r2SCAN predicts that Y$_{2}$BC$_{2}$ in I4/mmm has a shear modulus of 42 GPa and a Young's modulus of 113 GPa.
r2SCAN+rVV10 gives CsLaCdTe3 in Cmcm a density of 5.40 g/cm³, an energy above competing phases of -20 meV/atom and a cohesive energy of 3.68 eV/atom. Experimentally, it has a density of 5.404 g/cm³ (orthorhombic, calculated from X-ray cell).
Boltzmann equation in the hybrid HSE06 predicts that CdCrIO$_{6}$ in P312 (remark: without scattering by spins) has a ratio of the best direction's lattice thermal conductivity to the worst's at 300 K by the Boltzmann equation in HSE06 of 2.20, a lattice thermal conductivity in its worst direction at 300 K by the Boltzmann equation in HSE06 of 4.99 W/(m K) and a mean lattice thermal conductivity in HSE06 at 300 K of 8.99 W/(m K).
r2SCAN predicts that Nb$_{3}$W in Fm$\bar{3}$m has a resistivity at 300 K of a square wire 8 nm wide in r2SCAN of 17.9 μΩ cm.